Q: What does r²SCAN give for an interstitial O2 molecule in a-GaZnO with Ga:Zn = 5:1 (defect charge state 0, spin-1 O2 molecule, neither O metal-bound) (remark: a learned potential made the glass)?
A: The O-O bond length is 1.210 Å, the highest harmonic wavenumber of the defect's atoms, with the host held is 1539 cm-1 and the mean Bader charge of that O is -0.07 e.

Q: What does RPBE give for a near-interface Si dangling bond (two O and one Ge back-bonds) at SiO2/Ge(001) (1.1 Å into the amorphous SiO2 from interface 2, total charge 0, reaction: Si• + NH3 → Si-NH2 + H) (remark: one path at one site in one model; the bonds that change differ from those named; the released atom ends up bonded, not free; the products have a lower arrangement; not checked against measurements)?
A: The energy of the final state relative to the neutral dangling bond alone and NH3 in the gas is 0.65 eV.